Calculations on chalcopyrite MgGeSb2 (P = 1.5 GPa) with LDA+SOC yield a volume of 29.3 Å³/atom. Calculations on trigonal Al3Ga3P2As4 in P3m1, No. 156 with PBEsol yield a volume of 21.9 Å³/atom.